Computed values

Sc6RhPd5 in Cmmm by r²SCAN -> unscreened Drude plasma energy 6.06 eV, minimum unscreened ħω_p over polarizations 5.94 eV, lowest bulk plasmon energy 10.89 eV, plasmonic figure of merit −ε′/ε″ at 633 nm 0.71, solar absorptance αs (opaque) 37 %, T_lum (film thickness 10 nm) 56 %
Al6PtCa in #123 by r²SCAN -> unscreened Drude plasma energy 5.17 eV, minimum unscreened ħω_p over polarizations 4.62 eV, lowest bulk plasmon energy 14.95 eV, solar absorptance αs (opaque) 40 %, T_lum (film thickness 10 nm) 21 %, spectral width of the hyperbolic regime 0.00 eV
La6N5S in C2/m by r²SCAN -> unscreened Drude plasma energy 2.97 eV, minimum unscreened ħω_p over polarizations 2.88 eV, lowest bulk plasmon energy 1.14 eV, above-plasmon transparency window width 0.56 eV, solar absorptance αs (opaque) 71 %, T_lum (film thickness 10 nm) 67 %
TlPr in #221 by r²SCAN -> unscreened Drude plasma energy 3.51 eV, lowest bulk plasmon energy 4.15 eV, above-plasmon transparency window width 0.00 eV, plasmonic figure of merit −ε′/ε″ at 633 nm 0.20, solar absorptance αs (opaque) 38 %, T_lum (film thickness 10 nm) 20 %
PtNi3Si4 in #11 by r²SCAN -> unscreened Drude plasma energy 4.60 eV, minimum unscreened ħω_p over polarizations 3.69 eV, lowest bulk plasmon energy 21.45 eV, solar absorptance αs (opaque) 48 %, T_lum (film thickness 10 nm) 24 %, spectral width of the hyperbolic regime 0.00 eV
ZrCl (zirconium monochloride) in #164 by r2SCAN+rVV10 -> unscreened Drude plasma energy 2.27 eV, minimum unscreened ħω_p over polarizations 0.15 eV, lowest bulk plasmon energy 6.62 eV, solar absorptance αs (opaque) 59 %, T_lum (film thickness 10 nm) 34 %, spectral width of the hyperbolic regime 0.11 eV
Ni2Mg2Ca5 in #64 by r²SCAN -> unscreened Drude plasma energy 2.80 eV, minimum unscreened ħω_p over polarizations 2.32 eV, lowest bulk plasmon energy 9.67 eV, plasmonic figure of merit −ε′/ε″ at 633 nm 0.75, solar absorptance αs (opaque) 33 %, T_lum (film thickness 10 nm) 42 %
In3Zr4Hf4 in #71 by r²SCAN -> unscreened Drude plasma energy 2.85 eV, minimum unscreened ħω_p over polarizations 1.35 eV, lowest bulk plasmon energy 15.66 eV, plasmonic figure of merit −ε′/ε″ at 633 nm 0.01, solar absorptance αs (opaque) 44 %, T_lum (film thickness 10 nm) 24 %